Calculated properties

r2SCAN gives La4CuIn12 (Im-3m) an interband ε2 (0.5 eV) of 105, an interband ε2 (0.75 eV) of 70, an interband ε2 (1 eV) of 57, an interband ε2 (1.25 eV) of 44, an interband ε2 (1.5 eV) of 36 and an interband ε2 (2 eV) of 20. r²SCAN+rVV10 gives Rb3Y2ThS6 (C2/m) an interband ε2 (3 eV) of 0.45 and an interband ε2 (5 eV) of 4.6. r2SCAN predicts that Sc5RuAl2 (Pbam) has an interband ε2 (3 eV) of 14 and an interband ε2 (5 eV) of 7.1. r²SCAN+rVV10 predicts that La2PtTe (R3m) has an interband ε2 (0.5 eV) of 52, an interband ε2 (0.75 eV) of 35, an interband ε2 (1 eV) of 15, an interband ε2 (1.25 eV) of 16, an interband ε2 (1.5 eV) of 10 and an interband ε2 (2 eV) of 3.4. r2SCAN predicts that SrRu2BP (I4mm) has an interband ε2 (0.5 eV) of 6.4, an interband ε2 (0.75 eV) of 11, an interband ε2 (1 eV) of 27, an interband ε2 (1.25 eV) of 28, an interband ε2 (1.5 eV) of 14 and an interband ε2 (2 eV) of 12. r2SCAN predicts that Y3Cu2Au (P-3m1) has an interband ε2 (0.5 eV) of 61, an interband ε2 (0.75 eV) of 50, an interband ε2 (1 eV) of 30, an interband ε2 (1.25 eV) of 13, an interband ε2 (1.5 eV) of 7.0 and an interband ε2 (2 eV) of 5.1. r2SCAN predicts that ScNi (Pm-3m) has an interband ε2 (3 eV) of 12 and an interband ε2 (5 eV) of 11. r2SCAN gives La2PdPt4Zn3 (P-4m2) an interband ε2 (3 eV) of 14 and an interband ε2 (5 eV) of 7.2. r2SCAN predicts that PrCd2 (P6/mmm) has an interband ε2 (3 eV) of 13 and an interband ε2 (5 eV) of 7.2. r2SCAN predicts that Mg4RhZn (I4/mcm) has an interband ε2 (0.5 eV) of 38, an interband ε2 (0.75 eV) of 31, an interband ε2 (1 eV) of 19, an interband ε2 (1.25 eV) of 20, an interband ε2 (1.5 eV) of 23 and an interband ε2 (2 eV) of 13. r2SCAN gives YCo2Ga3 (P6/mmm) an interband ε2 (0.5 eV) of 78, an interband ε2 (0.75 eV) of 41, an interband ε2 (1 eV) of 42, an interband ε2 (1.25 eV) of 26, an interband ε2 (1.5 eV) of 30 and an interband ε2 (2 eV) of 17. r2SCAN gives ScTiBe2Si2 (P-3m1) an interband ε2 (0.5 eV) of 27, an interband ε2 (0.75 eV) of 29, an interband ε2 (1 eV) of 22, an interband ε2 (1.25 eV) of 23, an interband ε2 (1.5 eV) of 21 and an interband ε2 (2 eV) of 18.